Simulation summary

Q: What does evGW0@PBEsol give for Na substituting for Li in layered LiRhO2 [R-3m] (1 in 13)?
A: The calculated largest gap near EF is 2.914 eV and the calculated E_gap (HOMO-LUMO) is 2.914 eV.

Q: What does HSE06 hybrid DFT give for the (100) surface plane of Nb2Si (niobium silicide) [I4/mcm] (slab thickness = 6.1 Å)?
A: The electronic DOS in a window of about ±0.2 eV centered on the Fermi energy is 0.829 states/eV per atom.

Task: estimate the DFT (PBEsol) result for the (001) surface plane of Ni4Au2Si7 (nickel gold silicide) [C2/m] (slab thickness = 22.4 Å).
Answer: specific surface energy 2.04 J m-2

Q: What does HSE06 hybrid DFT give for the (11-20) surface plane of Ba-Ga-Al compound BaGaAl [P-6m2] (slab thickness = 17.7 Å)?
A: The electron work function is 3.20 eV.